Simulation summary

LDA run on tetragonal PtNi₃AuZn₃ (P4̄m2), +0.8% (100) biaxial strain (remark: doubtful: the average over energy may be far from the value at the Fermi level itself, and can even change the other way) finished: D(E) averaged from about 0.2 eV below to about 0.2 eV above E_F = 0.672 states/eV per atom
LDA run on WHfSe4 (P-6m2) finished: D(E) averaged from about 0.2 eV below to about 0.2 eV above E_F = 0.180 states/eV per atom
PBE run on trigonal RbAu₃Se₂ (P3̄m1), +3.6% (0001) biaxial strain finished: directionally averaged hole effective mass (harmonic mean) = 0.452 m0
AM05 run on delta-MoN (P6₃mc) finished: D(E) averaged from about 0.4 eV below to about 0.4 eV above E_F = 0.389 states/eV per atom
HSE06 run on HgMnAl4Se8 (F-43m) (remark: not the ground state) finished: magnetization M = 0.36 Bohr magnetons per atom
PBE+D3 run on trigonal Te finished: stiffness matrix element C44 = 38.79 GPa, Poisson's ratio (Hill) = 0.226 [experiment: C44 = 31.2 GPa (trigonal, single crystal, constant electric field), Poisson's ratio = 0.33 (hexagonal)]
PBE+D3(BJ) run on monoclinic In₃Ga₃P₄As₂ (Cm) finished: calculated energy band gap = 0.31 eV
r2SCAN run on hcp Co (P6₃/mmc) finished: magnetization M = 1.74 Bohr magnetons per atom [experiment: saturation moment per atom = 1.71 μB (298 K)]
PET-OMat-S (machine-learned potential) run on rhombohedral ScAlN₂ (R3m) finished: volume per atom = 12.7 Å³/atom
LDA run on tetragonal PbSnF₂Br₂ (P4mm) finished: volume per atom = 20.3 Å³/atom
r2SCAN run on Ni6AuCu2Sn3 (Immm), -1% biaxial strain in the (100) plane finished: D(E) averaged from about 0.4 eV below to about 0.4 eV above E_F = 0.509 states/eV per atom
LDA run on Mo2STe3 (P-3m1) (remark: doubtful: the gap is so narrow that the bands may be crossed or inverted) finished: calculated E_g (direct) = 0.237 eV